With PET-OMat-S (machine-learned potential), we obtain for orthorhombic LiAuO₂ (Cmcm, No. 63) a frequency of the lowest Γ-point optical mode (negative values denote imaginary frequencies) of -178.5 1/cm.
Calculations on trigonal MgCdSTe (P3m1, No. 156) (uniaxially strained by +1% along [0001], zero transverse strain) with PBEsol+D3(BJ) yield a frequency of the lowest Γ-point optical mode (negative values denote imaginary frequencies) of 37.51 1/cm.
Calculations on rhombohedral Mg₂HgI₄ (R3̄m, No. 166) with LDA yield a frequency of the lowest Γ-point optical mode (negative values denote imaginary frequencies) of 19.83 1/cm.
With PET-MAD-S 1.6 (machine-learned potential), we obtain for tetragonal MgCd₂Zn₂Se₅ (I4̄m2, No. 119) (lattice parameters set to MgHg₂Zn₂Se₅ values) a frequency of the lowest Γ-point optical mode (negative values denote imaginary frequencies) of 36.42 1/cm.